When a neutral Ba vacancy in tetragonal BaAuZn2Ge in I4mm (25-atom cell) is calculated with r2SCAN, the electronic density of states near the Fermi level (within about 0.4 eV) is 0.362 states/eV per atom. We ran r2SCAN+rVV10 on tetragonal Y2PdAu3Ga4 in P-4m2 and found that its electronic density of states near the Fermi level (within about 0.4 eV) is 0.431 states/eV per atom. When monoclinic Cd2Ir2AlSn3 in Cm is calculated with SOGGA, the electronic density of states near the Fermi level (within about 0.4 eV) is 0.324 states/eV per atom and the mixing energy relative to CdIrSn2 and CdIrAl2 in the Cmcm structure is -4.387 meV/atom. When orthorhombic CaIn2SnBi2 in Pmc21 is calculated with HISS, the electronic density of states near the Fermi level (within about 0.4 eV) is 0.337 states/eV per atom. We ran PBEsol on a neutral Pd vacancy in rhombohedral Mg4Pd3 in R-3 (28-atom cell) (remark: doubtful) and found that its electronic density of states near the Fermi level (within about 0.4 eV) is 0.389 states/eV per atom. We ran HISS on a neutral Sc-on-Ga antisite (4-fold site) in Sr2ScAu4Ga3 in P-4m2 (30-atom cell) and found that its electronic density of states near the Fermi level (within about 0.4 eV) is 0.458 states/eV per atom. When orthorhombic Ca2Au3Zn4Sn in C222 is calculated with PBEsol, the electronic density of states near the Fermi level (within about 0.4 eV) is 0.407 states/eV per atom. We ran r2SCAN on monoclinic Co2NiPtCu6 in Pm and found that its electronic density of states near the Fermi level (within about 0.4 eV) is 0.534 states/eV per atom, its DOS spin polarization near EF is -25.26 %, its GH is 68.56 GPa, its Young's modulus (Voigt–Reuss–Hill average) is 183.1 GPa, its maximum local spin moment is 1.988 μ_B and its mixing energy relative to CoNiCu3 and CoPtCu3 in the R3m structure is -22.42 meV/atom. When a Sn dopant on a Mg site in cubic Mg6Si2N in Fm-3m (1 in 48) is calculated with LDA, the electronic density of states near the Fermi level (within about 0.4 eV) is 0.316 states/eV per atom. When I substituting for S in La3Se2S in P-3m1 (1 in 4) is calculated with r2SCAN, the electronic density of states near the Fermi level (within about 0.4 eV) is 0.577 states/eV per atom. We ran WC on Fe substituting for Cu (9-fold site) in Sc3Cu4Sn2 in P31m (1 in 12) and found that its electronic density of states near the Fermi level (within about 0.4 eV) is 0.668 states/eV per atom, its DOS spin polarization near EF is -11.49 %, its total spin magnetic moment of the cell is 3.055 μ_B and its maximum local spin moment is 2.580 μ_B. We ran HSE06 on neutral antisite In on the Cu sublattice in tetragonal IrCuIn4 in P4/mmm (24-atom cell) and found that its electronic density of states near the Fermi level (within about 0.4 eV) is 0.356 states/eV per atom. We ran PBEsol on monoclinic Hf5Zr3N8 in P2/m and found that its electronic density of states near the Fermi level (within about 0.4 eV) is 0.285 states/eV per atom. We ran rMS-RPBEl on a neutral Sb vacancy (next to 3 Pt and 1 Sb) in rhombohedral IrPt3Sb8 in R-3 (24-atom cell) and found that its electronic density of states near the Fermi level (within about 0.4 eV) is 0.399 states/eV per atom. We ran HSE06 on antiperovskite Sc3InN in Pm-3m and found that its electronic density of states near the Fermi level (within about 0.4 eV) is 0.381 states/eV per atom. We ran r2SCAN on a Ti dopant on a Sn site in L12 Pt3Sn in Pm-3m (1 in 8) and found that its electronic density of states near the Fermi level (within about 0.4 eV) is 0.337 states/eV per atom. We ran MGGAC on orthorhombic La5Ir2Sn in Fmmm and found that its electronic density of states near the Fermi level (within about 0.4 eV) is 0.937 states/eV per atom. We ran HSEsol on substitutional Si (14-fold site) in A15 chromium metal (1 in 32) and found that its electronic density of states near the Fermi level (within about 0.4 eV) is 0.435 states/eV per atom. We ran r2SCAN on Zr substituting for La (site 2 of 2) in La6RuIr2Rh in R3 (1 in 18) and found that its electronic density of states near the Fermi level (within about 0.4 eV) is 0.558 states/eV per atom. When a neutral Zr vacancy (site 1 of 2) in Hf2Zr3N5 in I4/mmm (50-atom cell) is calculated with HSE06, the electronic density of states near the Fermi level (within about 0.4 eV) is 0.223 states/eV per atom. We ran PBEsol on FePdNi2N in P4/mmm and found that its electronic density of states near the Fermi level (within about 0.4 eV) is 0.985 states/eV per atom, its DOS spin polarization near EF is -41.63 % and its maximum local spin moment is 2.554 μ_B. When a Sb dopant on a P site (site 3 of 3) in orthorhombic La2Ni4GeP3 in Cmm2 (1 in 9) is calculated with PBEsol, the electronic density of states near the Fermi level (within about 0.4 eV) is 0.486 states/eV per atom. We ran HSE06 on Zn substituting for Cu in AgCuIn4 in Fmmm (1 in 4) (remark: doubtful: the average over energy may be far from the value at the Fermi level itself, and can even change the other way) and found that its electronic density of states near the Fermi level (within about 0.4 eV) is 0.298 states/eV per atom. We ran r2SCAN on SrAg2 in C2/c and found that its electronic density of states near the Fermi level (within about 0.4 eV) is 0.375 states/eV per atom. When Sr4PdAu3Zn4 in Pm is calculated with r2SCAN, the electronic density of states near the Fermi level (within about 0.4 eV) is 0.528 states/eV per atom, the GH is 19.44 GPa, the Young's modulus (Voigt–Reuss–Hill average) is 52.11 GPa, the mixing energy relative to SrPdZn and SrAuZn in the Pnma structure is 2.780 meV/atom, the isotropic Poisson ratio (VRH) is 0.341 and the longitudinal sound velocity vl (polycrystalline) is 3.213 km/s. When an Ir dopant on a Ru site in tetragonal NbRuNiAl in I-4m2 (1 in 8) is calculated with HSE06, the electronic density of states near the Fermi level (within about 0.4 eV) is 0.365 states/eV per atom. We ran r2SCAN+SOC on rocksalt scandium monosulphide and found that its electronic density of states near the Fermi level (within about 0.4 eV) is 0.544 states/eV per atom. We ran HSE06 on an Ag dopant on a Mg site in tetragonal Mg4CuGa in I422 (1 in 16) and found that its electronic density of states near the Fermi level (within about 0.4 eV) is 0.310 states/eV per atom. We ran r2SCAN on a neutral Si-on-Te antisite in TaSiTe in P4/nmm (24-atom cell) and found that its electronic density of states near the Fermi level (within about 0.4 eV) is 0.414 states/eV per atom. We ran TM on a Re dopant on a Nb site in trigonal NbS (niobium(II) sulfide) in P3m1 (1 in 18) and found that its electronic density of states near the Fermi level (within about 0.4 eV) is 0.612 states/eV per atom. When a neutral Ti vacancy (site 2 of 2) in monoclinic Ti2IrO5 in C2/m (48-atom cell) is calculated with BEEF-vdW, the electronic density of states near the Fermi level (within about 0.4 eV) is 0.373 states/eV per atom, the DOS spin polarization near EF is 35.71 %, the total spin magnetic moment of the cell is 1.998 μ_B and the maximum local spin moment is 0.415 μ_B. We ran r2SCAN on a neutral N vacancy (next to 3 Nb and 3 Ta) in hexagonal Ta3Nb2N5 in P-6m2 (40-atom cell) and found that its electronic density of states near the Fermi level (within about 0.4 eV) is 0.172 states/eV per atom.